Crystal; Space group; System; Method; Remark; Result; experiment
copper (Cu); Fm-3m; hydrostatic pressure fixed at 8 GPa; PBEsol; -; cell parameter a 3.512 Å; Cu (fcc, Fm-3m) at ambient pressure: a = 3.61 Å (298 K)
reaction Ni(CH2CHCH2)(Cp)* + H* → Ni(CH2CHCH2)* + CpH* on Al/Ni-terminated NiAl(110); -; -; harmonic transition-state theory on RPBE//rev-vdW-DF2; "the path may rise further; only an estimate, as no saddle converged"; "200 °C forward rate constant per site at unit coverages, log10(k/s⁻¹) -10.4; 300 °C forward rate constant per site at unit coverages, log10(k/s⁻¹) -6.5; 400 °C forward rate constant per site at unit coverages, log10(k/s⁻¹) -3.7; log10 of the reverse rate constant in s⁻¹ at 300 °C, per site at unit coverages -3.9"; -
rutile TiO2; P42/mnm; interstitial Ru; HSE06; "a lower state may be missing; less sure for a partly filled d or f shell; an unsure finite-size correction; the host's gap is unsure; this method missed its lab check"; "transition level ε(6+/5+) measured from the VBM 0.46 eV; transition level ε(6+/5+) measured down from the CBM 2.95 eV"; -
dissociation step *SiBr(CH3)3 → *SiBr(CH3)2 + *CH3 on the (110) facet of Mo; -; -; r2SCAN+rVV10//rev-vdW-DF2; not checked against measurements; ΔE of reaction with adsorbates at infinite separation 0.84 eV; -